{"formula": "RbCuTiPN", "sg": "Pmm2", "xc": "MACE-MPA-0 (machine-learned potential)", "ΔH_mix relative to RbCuTiN2 (P-4m2) and RbCuTiP2 (P-4m2) [meV/atom]": 43.60}
{"formula": "Cu2Al3 (001)", "sg": "Immm", "case": "thickness t = 20.8 Å", "xc": "PBE", "remark": "doubtful: it includes the strain energy of another functional's geometry", "surface formation energy [J/m²]": 0.80}
{"formula": "B4 magnesium sulfide (10-10)", "case": "thickness t = 13.9 Å", "xc": "WC", "VBM depth below vacuum [eV]": 6.40}
{"formula": "Y2LuScTa4O16", "sg": "C2", "xc": "PBE", "m_e* [m₀]": 1.47}